We ran PBE0-D3(BJ) on the gas-phase reaction SiH3(NEt2) → SiH(NEt2) + H2 (remark: the same calculation in ωB97M-V missed its lab check) and found that its activation enthalpy at 298 K (one step) is 238.2 kJ/mol and its activation entropy at 298 K and 1 bar (one step) is -3 J/(mol K).

We ran PBE0-D3(BJ) on the gas-phase reaction AuMe(PEt3) → AuMe + PEt3 (remark: this method missed its lab check) and found that its bond dissociation enthalpy at 298 K is 205.5 kJ/mol and its reaction entropy at 298 K and 1 bar is 152 J/(mol K).

When the removal of one surface atom as SiF(g) on Si0.5Ge0.5(100)-(2×1), with one H on each dimer atom, after replacing 0.8 H per nm² by F (1.23 nm² slab cell) is calculated with RPBE//r2SCAN+rVV10 (remark: not checked against measurements; an upper bound; one random arrangement of the alloy), the removal energy (at the easiest site found, with any ligands taken from the surface) is 5.08 eV.

We ran transition-state theory on HSE06-D3(BJ)//r2SCAN+rVV10 on the reaction O-[C5H13O2Si]* + MoO2Cl2 → O-MoOCl2(O[C5H13O2Si])* at a full inhibitor layer of trimethoxy(propyl)silane (bound by Si(nPr)(OMe)3 + H* → SiC5H13O2* + CH4O; 2.5 per nm²) on amorphous HfO2 with 6.7 OH per nm² (1.19 nm² cell, gas at 10 Pa) (remark: not checked against measurements; an unconfirmed saddle; one patch of a glass that a learned potential made; the product can fall back, so it assumes a further step that takes 1 s; with estimated vibrations) and found that its log10 of the net rate per site in s⁻¹, ignoring competing reactions (250 °C) is -10.6, its log10 of the net rate per site in s⁻¹, ignoring competing reactions (400 °C) is -11.3 and its log10 of the net rate per site in s⁻¹, ignoring competing reactions (550 °C) is -11.7.

We ran r2SCAN on wurtzite AlN co-doped with Ca (16.7% of cation sites) and Ti (16.7% of cation sites) ((0001) thin film under -2% biaxial strain, one quasirandom Al32Ca8Ti8N48 supercell) (remark: not checked against measurements) and found that its lattice constant a is 3.189 Å and its lattice constant c is 5.201 Å.

When MoCl5 adsorbed on hydroxylated m-ZrO2(-111) slab carrying 4.5 bridging OH per nm² (in-plane cell area 1.33 nm²) is calculated with r2SCAN+rVV10 (remark: includes a rearrangement of the surface), the shortest distance from the molecule's Mo to the surface's O is 1.73 Å, the shortest distance from the molecule's Cl to the surface's Zr is 2.79 Å, the shortest distance from the molecule's Cl to the surface's H is 2.28 Å, the elongation of the molecule's most stretched Mo-Cl bond on adsorption is 15 % and the net Bader charge of the adsorbed molecule is -0.65 e.

We ran transition-state theory on RPBE//r2SCAN+rVV10 on the reaction AsH3(g) → AsH2* + H* (dissociative adsorption) at the two atoms of one dimer (bare Si and bare Si) on clean Si(001)-(2×1) with one subsurface Ga atom just below the reaction site (in-plane supercell area 2.36 nm²) (remark: r2SCAN+rVV10 missed its lab check on barriers; the adsorbed state is at another site) and found that its log10 of the rate constant of crossing the barrier in s⁻¹ (from the adsorbed state, 400 °C) is 9.0, its log10 of the rate constant of crossing the barrier in s⁻¹ (from the adsorbed state, 600 °C) is 9.8, its log10 of the rate constant of crossing the barrier in s⁻¹ (from the adsorbed state, 800 °C) is 10.4 and its log10 of the rate constant of crossing the barrier in s⁻¹ (from the adsorbed state, 1000 °C) is 10.7.

When Ge7Ir3 (#229) (at the r2SCAN equilibrium geometry) is calculated with r2SCAN + spin-orbit coupling + Boltzmann transport with a constant mean free path (remark: the same calculation in r2SCAN missed its lab check), the apparent carrier density from the size of the mean Hall coefficient at 295 K is 0.0770 ×10²² cm⁻³ and the Hall mobility at 295 K per nm of mean free path is 8.97 cm²/(V s).

We ran r2SCAN ΔSCF on r2SCAN+rVV10 geometries on a surface Mo atom (bonded to H and 10 Mo; level with the adsorbate-free surface's top heavy atom; one of 2 alike) beside the adsorbed product of the step EtSH → SEt* + H* (EtSH dissociates at a bond to H) on pristine molybdenum (110) substrate (surface concentration Γ = 0.89 nm⁻²) (remark: its lab check passed, but had no case like this; the product may have lower forms) and found that its core-level Mo 3d5/2 binding energy (from the Fermi level, calibrated to one measured line) is 227.75 eV, its core-level Mo 3d5/2 binding-energy shift (relative to the substrate's own line) is -0.15 eV, its initial-state part of the Mo 3d5/2 shift (relative to the substrate's own line) is -0.01 eV and its final-state (screening) part of the Mo 3d5/2 shift (relative to the substrate's own line) is -0.14 eV.

We ran ωB97M-V//ωB97X-D3(BJ) on gaseous HfF4(thf) (name: tetrafluoro(tetrahydrofuran)hafnium) (remark: not checked against measurements; the ion is at best metastable) and found that its anion vertical detachment energy is 1.67 eV.

When glide on (0001) with slip vector 1/3[11-20] in WC (tungsten monocarbide) (#187) is calculated with PBEsol on r2SCAN geometries (remark: not checked against measurements), the unstable stacking fault energy (also relaxed sideways) is 2857 mJ/m².

We ran rev-vdW-DF2//r2SCAN+rVV10 on the reaction O-H* + HfCl4 → O-HfCl3* + HCl (first ligand exchange) on AlN(10-10), with one OH on each top Al and one H on each top N (0.93 nm² cell) (remark: not checked against measurements; other bonds change too) and found that its reaction energy (from the separated reactants to the separated products) is -0.93 eV.